Calculated properties

## SiI3N(CH3)2 adspecies on the Si termination of Mo5Si3(110)
rev-vdW-DF2 results
smallest bond length between I of the adsorbate and Mo of the surface: 2.81 Å
intra-adsorbate C–N bond length: 1.46 Å
intra-adsorbate N–Si bond length: 1.70 Å
longest Si–I bond in the adsorbed species: 2.72 Å

## SiH2I2 on the 0.5 ML threefold-O (2×1) precovered Mo(110) surface, coverage 0.89 per nm², intact
rev-vdW-DF2 results
remark: at best metastable, as a reacted form is lower in r2SCAN+rVV10
shortest I_ads–Mo_surf bond distance: 3.07 Å

## I* on Mo-precovered, Si-terminated tetragonal MoSi2(112) (19.4 Mo/nm²), 1.24 nm² cell
rev-vdW-DF2 results
remark: the surface itself rearranges; the layer rearranges into a lower form than its reference
smallest bond length between I of the adsorbate and Mo of the surface: 2.82 Å